Computed values

We ran PBE+D4 on 2H-copper indium oxide(112̄0) surface (8.3 Å film) and found that its ionization potential is 4.45 eV.
When a S-on-B substitution in AlB2-type yttrium diboride (space group P6/mmm) (1 in 16) is calculated with PBEsol, the density of states within about 0.4 eV of the Fermi level is 0.285 states/eV per atom.
We ran PBEsol on a Pb-on-Bi substitution in NiAs-type platinum monobismuthide (1 in 16) and found that its lattice constant a is 4.358 Å, its lattice constant c is 5.484 Å, its mean distance from the doped site to its 6 nearest neighbours is 2.866 Å and its change in volume per atom is -0.195 %.
When a neutral Pt-on-Mn antisite defect in Cu3Au-type MnPt₃ (32-atom cell) is calculated with PBE, the density of states within about 0.4 eV of the Fermi level is 0.939 states/eV per atom, the spin polarisation near the Fermi level is 17.90 %, the net spin moment of the cell is 29.95 μB and the largest spin moment on one atom is 3.833 μB.